crystal & space group & theory & result \\
\hline
Ni2Pt8Zn & C2/m & r2SCAN meta-GGA & maximum ρλ over the transport axes 19.6 ×10⁻¹⁶ Ω m²; transport spin polarization P$_t$ 15 % \\
Ru2PdGa4 & I4/mmm & r2SCAN meta-GGA & maximum ρλ over the transport axes 14.5 ×10⁻¹⁶ Ω m² \\
Sr3Pd2Pt2Ga4 & P-3m1 & r2SCAN meta-GGA & maximum ρλ over the transport axes 22.8 ×10⁻¹⁶ Ω m² \\
CaPtSn$_2$ & P2$_1$/m, #11 & r2SCAN meta-GGA & maximum ρλ over the transport axes 28.2 ×10⁻¹⁶ Ω m² \\
Ta$_4$NiGe & I422, #97 & r2SCAN meta-GGA & maximum ρλ over the transport axes 38.5 ×10⁻¹⁶ Ω m² \\
Hf4C2Se & R-3m & r2SCAN meta-GGA & maximum ρλ over the transport axes 157 ×10⁻¹⁶ Ω m²; transport spin polarization P$_t$ 28 % \\
BaAg$_{12}$ & I4/mmm, #139 & r2SCAN meta-GGA & maximum ρλ over the transport axes 19.4 ×10⁻¹⁶ Ω m² \\
Zr$_2$TiNi$_4$Sb$_4$ & Pm, #6 & r2SCAN meta-GGA & maximum ρλ over the transport axes 223 ×10⁻¹⁶ Ω m² \\
Mg3Zn2Ga4 & C2/m & r2SCAN meta-GGA & maximum ρλ over the transport axes 16.3 ×10⁻¹⁶ Ω m² \\
InSn3 & P-6m2 & r2SCAN meta-GGA & maximum ρλ over the transport axes 9.04 ×10⁻¹⁶ Ω m² \\
Sr2ZrIrO6 & P2_1/c & r2SCAN meta-GGA & maximum ρλ over the transport axes 34.1 ×10⁻¹⁶ Ω m²; transport spin polarization P$_t$ -100 % \\
ZrTaGaC & P-6m2, #187 & r2SCAN meta-GGA & maximum ρλ over the transport axes 25.2 ×10⁻¹⁶ Ω m² \\
BaCeZn$_2$Si$_2$ & P-3m1, #164 & r2SCAN meta-GGA & maximum ρλ over the transport axes 92.3 ×10⁻¹⁶ Ω m² \\
CaScHfIr2 & I-4m2 & r2SCAN meta-GGA & maximum ρλ over the transport axes 27.3 ×10⁻¹⁶ Ω m² \\
Pd12PtAg3 & P4/mmm & r2SCAN meta-GGA & maximum ρλ over the transport axes 11.4 ×10⁻¹⁶ Ω m²; transport spin polarization P$_t$ 30 % \\
Tl3Ce3TiS8 & R-3m & r2SCAN+rVV10 & maximum ρλ over the transport axes 639 ×10⁻¹⁶ Ω m²; transport spin polarization P$_t$ 95 % \\